r²SCAN gives trigonal ZrBe2H2 in P-3m1 a formation energy per atom of -0.3 eV atom⁻¹.
HSE gives cubic BaMg2F6 in Fm-3m a formation energy per atom of -3.8 eV atom⁻¹.